Within RPBE, N diffusion along the coincidence interface of Cu(111) with bcc Ta(110) (matched at 14:10 surface cells, rotated by 10.2°, Ta strained by 3.1% and -2.7%) (remark: the same calculation in r2SCAN missed its lab check; an idealized interface; the defect probably lies lower away from the interface) is found to have an energy of the substitutional N above the most stable state of N there of 0.72 eV and an energy of the interstitial N above the most stable state of N there of 0.00 eV. Within transition-state theory on r²SCAN+rVV10, one antimony atom adsorbed on a 1T-phase PtSe2 monolayer (remark: this method missed its lab check on barriers; may depend on the cell and k-mesh; the prefactor is assumed, and may be tenfold off) is found to have a rate per path of hopping in the easiest direction (25 °C) of 1.5 s⁻¹, a rate per path of hopping in the easiest direction (100 °C) of 630 s⁻¹, a rate per path of hopping in the easiest direction (250 °C) of 690000 s⁻¹ and a rate per path of hopping in the easiest direction (400 °C) of 3.6e+07 s⁻¹.